With r2SCAN+rVV10, we obtain for bis(ethylcyclopentadienyl)ruthenium adsorbed on a full inhibitor layer of octylphosphonic acid (bound by OctPO3H2 + NH2* → PC8H18O3* + NH3; 4.3 per nm²), less one molecule per cell, on a-Si3N4 with 4.3 NH2/nm² and 4.3 NH/nm² (1.16 nm² cell) (remark: not checked against measurements; one patch of a glass that a learned potential made; the reference layer relaxed to a lower form; the slab has a lower form) an E_ads of the molecule (negative = bound) of -0.60 eV. With optB88-vdW//r2SCAN+rVV10, we obtain for tetrakis(dimethylamido)hafnium adsorbed on a full inhibitor layer of (dimethylamino)trimethylsilane (bound by SiMe3(NMe2) → SiC3H9* + C2H6N*; 1.2 per nm²), less one molecule per cell, on W(110), with half a layer of O in threefold hollows (2×1) (1.70 nm² cell) (remark: not checked against measurements) an E_ads of the molecule (negative = bound) of -2.67 eV. With HSE06-D3(BJ)//r2SCAN+rVV10, we obtain for the reaction O-H* + AlH3(NMe3) → O-AlH2(NMe3)* + H2 (AlH3(NMe3) = trihydrido(trimethylamine)aluminium) at a full inhibitor layer of (dimethylamino)trimethylsilane (bound by SiMe3(NMe2) + H* → SiC3H9* + C2H7N; 2.8 per nm²), less one molecule per cell, on amorphous SiO2 film surface with an areal OH density of 4.1/nm² (1.45 nm² cell) (remark: not checked against measurements; one patch of a glass that a learned potential made; the slab has a lower form) an apparent barrier (transition state vs. separated reactants) of 0.23 eV, an activation barrier from the adsorbed state of 0.91 eV, an E_TS(inhibited) − E_TS(uninhibited), each at its best site of 0.99 eV, an energy change of reaction from isolated reactants to adsorbed products of -1.49 eV and a reaction energy including product desorption, relative to the separated reactants of -1.70 eV. Calculations on H2 adsorbed on a-HfO2 with 6.7 OH groups per nm² after chemisorption of Ru(PhEt)(Et-chd) at a surface O-H site to form O-Ru(PhEt)(Et-chd·H)* (1.19 nm² cell) with HSE06-D3(BJ)//r2SCAN+rVV10 (remark: not checked against measurements; one patch of a glass that a learned potential made; the precursor's own reaction is doubtful) yield an E_ads of the molecule (negative = bound) of -0.18 eV. With r2SCAN+rVV10, we obtain for the reaction Ru(chd)(CO)3 → Ru(chd)(CO)2* + CO* (Ru(chd)(CO)3 = tricarbonyl(1,3-cyclohexadiene)ruthenium) at a full inhibitor layer of acetylacetone (enol) (bound by Hacac → C5H7O2* + ½ H2; 2.7 per nm²) on bare Cu(111) (1.48 nm² cell) (remark: not checked against measurements; the inhibitors move aside, over an unknown barrier) an energy change of reaction from isolated reactants to adsorbed products of -1.24 eV. Calculations on the reaction Ru(EtCp)(NC4H4) → C11H12NRu* + H* (by C-H scission, on the surface's metal atoms; Ru(EtCp)(NC4H4) = (ethylcyclopentadienyl)(pyrrolyl)ruthenium) at a full inhibitor layer of bis(dimethylamino)dimethylsilane (bound by SiMe2(NMe2)2 → SiC4H12N* + C2H6N*; 1.1 per nm²), less one molecule per cell, on clean TiN(100) surface (1.78 nm² cell, gas at 10 Pa) with transition-state theory on optB88-vdW//r2SCAN+rVV10 (remark: not checked against measurements; its electronic state is in doubt; with estimated vibrations) yield a log10 of the net turnover frequency in s⁻¹ at 150 °C, neglecting competing reactions of -8.8, a log10 of the net turnover frequency in s⁻¹ at 250 °C, neglecting competing reactions of -4.7 and a log10 of the net turnover frequency in s⁻¹ at 350 °C, neglecting competing reactions of -1.8. Calculations on the reaction Ru(tmm)(CO)3 → Ru(tmm)(CO)2* + CO* (Ru(tmm)(CO)3 = tricarbonyl(trimethylenemethane)ruthenium) at a full inhibitor layer of acetone (bound by acetone → C3H5O* + ½ H2; 4.4 per nm²) on bare Ru(0001) slab (1.57 nm² cell) with rev-vdW-DF2//r2SCAN+rVV10 (remark: not checked against measurements; the inhibitors move aside, over an unknown barrier) yield an energy change of reaction from isolated reactants to adsorbed products of -1.89 eV. Calculations on the reaction [C4H9S]* + Al(iBu)3 → iBu* + [C4H9S]Al(iBu)2 (Al(iBu)3 = triisobutylaluminium) at a full inhibitor layer of butanethiol (bound by BuSH → C4H9S* + ½ H2; 5.9 per nm²) on bare Mo(110) slab (1.54 nm² cell) with rev-vdW-DF2//r2SCAN+rVV10 (remark: not checked against measurements; an inhibitor lifts off the surface, over an unknown barrier; from a constrained structure, not a true saddle) yield an apparent barrier (transition state vs. separated reactants) of 5.82 eV and an activation barrier from the adsorbed state of 6.44 eV. With transition-state theory on optB88-vdW//r2SCAN+rVV10 (no better than guessing on published processes), we obtain for the initial uptake of (1-ethyl-1,4-cyclohexadiene)(ethylbenzene)ruthenium with no inhibitor on bare Ru(0001) versus amorphous Al2O3 with 7.2 OH per nm² (precursor at 10 Pa) (remark: r2SCAN+rVV10 missed its lab check on sticking probabilities; first steps on ideal surfaces, not a film's selectivity; one patch of a glass that a learned potential made; the limits are for a further step that takes 1 s or no time; the slab has a lower form; this approach missed its lab check on selectivity; uptake on Al2O3 may be too low; uptake on Ru(0001) may be too high) an upper bound on log10 of the uptake-rate ratio, Ru(0001) to Al2O3, at 350 °C of 15.6.